{"formula": "double perovskite La2ZnRhO6", "xc": "HSE06", "calculated band gap [eV]": 1.46}
{"formula": "IrNiCu4Ag", "sg": "Cm, #8", "xc": "HISS", "calculated band gap [eV]": 0.00}
{"formula": "Ca2SnTe3(100) slab", "sg": "Immm, #71", "case": "8.9-Å-thick slab", "xc": "HSE06", "calculated band gap [eV]": 1.27}
{"formula": "Si3GeC4", "sg": "Amm2, #38", "xc": "HSE06", "calculated band gap [eV]": 2.86}
{"formula": "Ir2O2F3(001) slab", "sg": "C2/c, #15", "case": "10.8-Å-thick slab", "xc": "r2SCAN", "calculated band gap [eV]": 0.00}
{"formula": "Pd2Au5Ag2", "case": "thin (001)-oriented layer, ~8 Å thick, indexed on the ordered crystal's axes", "xc": "PBEsol", "calculated band gap [eV]": 0.00}
{"formula": "Nb3WMo8(001) slab", "sg": "Immm, #71", "case": "9.5-Å-thick slab", "xc": "HSEsol", "calculated band gap [eV]": 0.00}
{"formula": "NbRh2Al3", "sg": "P4/mmm", "xc": "HSEsol+SOC", "calculated band gap [eV]": 0.00}
{"formula": "Hf3S3Se2Te", "sg": "Cm, #8", "xc": "HSE06", "calculated band gap [eV]": 0.57}
{"formula": "MgCdTe2(110) slab", "sg": "Pmc21, #26", "case": "7.9-Å-thick slab", "xc": "HSE12s", "calculated band gap [eV]": 2.79}
{"formula": "FeIrCo4(110) slab", "sg": "Pmmm, #47", "case": "8.2-Å-thick slab", "xc": "PBEsol", "remark": "not the ground state", "calculated band gap [eV]": 0.00}
{"formula": "Sn5Se5S(100) slab", "sg": "C2/m, #12", "case": "6.1-Å-thick slab", "xc": "HSE12s", "calculated band gap [eV]": 0.00}